Within HSE06 ΔSCF on r²SCAN geometries, a vacancy on the oxygen sublattice in zircon-type HfO4Si (charge +2, atom: Si with 4 O at 1.60 to 1.76 Å, 2.5 Å from the defect) (remark: such values missed their lab check; the frozen core may make Si's shifts 10 to 20% too large) is found to have a Si 2p XPS chemical shift relative to the defect-free host of 1.00 eV.
A defect pair of a substitutional zinc dopant and a substitutional bismuth dopant in Si-I (charge -1, atom: Si with 1 Zn at 2.32 Å and 3 Si at 2.33 to 2.34 Å, 2.3 Å from the defect) was studied in PBEsol ΔSCF on r²SCAN geometries (remark: such values missed their lab check; one k-point can split like atoms by about 0.3 eV; the frozen core may make Si's shifts 10 to 20% too large), where its Si 2p XPS chemical shift relative to the defect-free host equals -0.87 eV.
A Si atom (bonded to 4 O at 1.60 to 1.63 Å; 6.2 Å into the amorphous SiO2 from the interface) in a stack of nitrided SiO2/Si(110) was studied in PBEsol ΔSCF on HSE06 geometries (remark: atoms' shifts narrowly missed their lab check; one small model of the interface; the frozen core made Si's shifts 12% too large in test molecules; includes this model's interface dipole), where its Si 2p XPS peak shift towards higher binding energy from the average position inside the elemental silicon equals 3.66 eV, its initial-state contribution to the Si 2p core-level shift relative to the mean line inside the Si equals 1.31 eV and its final-state screening component of the Si 2p XPS shift from the mean line in the bulk-like region of the Si equals 2.35 eV.
Within HSE06 ΔSCF, a Si atom (bonded to 4 O at 1.59 to 1.67 Å; 2.3 Å into the amorphous SiO2 from the interface at the N face (000-1) of Al0.25Ga0.75N) in a stack of polar-oriented Al0.25Ga0.75N with SiO2 overlayers (remark: atoms' shifts narrowly missed their lab check; one small model of the interface; the frozen core made Si's shifts 12% too large in test molecules) is found to have an EB − ⟨EB⟩ for Si 2p (average taken inside the amorphous SiO2) of -0.91 eV.
Within HSE06 ΔSCF, a Si atom (bonded to 1 O at 1.67 Å, 1 H at 1.73 Å, 1 N at 1.75 Å and 2 Si at 2.36 to 2.41 Å; bonded to the added H; 0.8 Å into the Si from the interface) at interstitial H (charge -1; 1.9 Å into the Si from the interface) in a stack of Si(001) with an overlayer of Si4O5N2 (remark: atoms' shifts narrowly missed their lab check; one small model of the interface; the frozen core made Si's shifts 12% too large in test molecules) is found to have a Si 2p core-level shift relative to the same atom in the defect-free structure of -0.96 eV.
Within HSE06 ΔSCF, a Si atom (bonded to 4 O at 1.58 to 1.80 Å; 5.6 Å from the defect's centre; 4.5 Å into the amorphous SiO2 from the interface) at an O vacancy with added H (charge +3; 0.4 Å into the amorphous InGaZnO4 from the interface) in a stack of atomistic model 2 of the all-amorphous SiO2-on-InGaZnO4 stack (remark: atoms' shifts narrowly missed their lab check; one small model of the interface; includes a wider rearrangement of the stack; atoms move off their sites; the passivant doesn't stay bonded at the defect; the frozen core made Si's shifts 12% too large in test molecules) is found to have a Si 2p core-level shift relative to the same atom in the defect-free structure of 3.25 eV.
Within PBEsol ΔSCF on HSE06 geometries, a Si atom (bonded to 4 O at 1.60 to 1.63 Å; 4.9 Å into the amorphous SiO2 from the interface) in a stack of amorphous La2O3 on an amorphous SiO2 substrate (remark: atoms' shifts narrowly missed their lab check; one small model of the interface; the frozen core made Si's shifts 12% too large in test molecules) is found to have an EB − ⟨EB⟩ for Si 2p (average taken inside the amorphous SiO2) of 0.06 eV, a Si 2p binding-energy shift in the initial-state approximation, referenced to the mean line inside the amorphous SiO2 layer of 0.09 eV and a final-state (relaxation) component of the Si 2p chemical shift referenced to the mean peak position inside the amorphous SiO2 of -0.03 eV.
Within PBEsol ΔSCF on r²SCAN geometries, a vacancy on the carbon sublattice in 4H-CSi (4H polytype, charge -2, on the C site with 4 Si at 1.89 Å, atom: Si with 3 C at 2.14 to 2.16 Å and 3 Si at 2.46 to 2.47 Å, 1.2 Å from the defect) (remark: such values missed their lab check; the frozen core may make Si's shifts 10 to 20% too large) is found to have a Si 2p binding energy shift with respect to the corresponding site in the pristine bulk of -1.35 eV and a ΔEB(Si 2p) relative to the perfect-crystal Si site average of -1.32 eV.
Within r²SCAN ΔSCF on HSE06 geometries, a Si atom (bonded to 4 Si at 2.35 to 2.37 Å; 7.2 Å into the Si from the Si/SiO2 interface at the channel's upper face) in a stack of Hf0.5Zr0.5O2/SiO2/Si(001) (remark: atoms' shifts narrowly missed their lab check; one small model of the interface; the frozen core made Si's shifts 12% too large in test molecules) is found to have a Si 2p XPS peak shift towards higher binding energy from the average position inside the elemental silicon of 0.00 eV.
Boron in an interstitial position in zinc-blende GeSi (F-43m, cubic) (an ordered alloy, charge -1, atom: Si with 1 B at 2.01 Å and 3 Ge at 2.40 to 2.45 Å, 2.0 Å from the defect) was studied in HSE06 ΔSCF on r²SCAN geometries (remark: such values missed their lab check; one k-point can split like atoms by about 0.3 eV; the frozen core may make Si's shifts 10 to 20% too large), where its Si 2p XPS chemical shift relative to the defect-free host equals -0.30 eV.
A defect pair of silicon at the aluminum position and nitrogen at the oxygen position in sapphire (Al2O3) (charge 0, atom: Si with 1 N at 1.72 Å and 5 O at 1.79 to 1.97 Å, part of the defect) was studied in HSE06 ΔSCF on r²SCAN geometries (remark: such values missed their lab check; the frozen core may make Si's shifts 10 to 20% too large), where its Si 2p XPS chemical shift vs. Si on the Al site (q = +1) equals -1.10 eV.
Within HSE06 ΔSCF, a Si atom (bonded to 1 N at 1.77 Å and 3 Si at 2.35 to 2.41 Å; 0.6 Å into the Si from the interface) in a stack of Si(111) with an overlayer of Si3N4 (remark: atoms' shifts narrowly missed their lab check; one small model of the interface; the frozen core made Si's shifts 12% too large in test molecules) is found to have a Si 2p XPS peak shift towards higher binding energy from the average position inside the elemental silicon of 0.76 eV.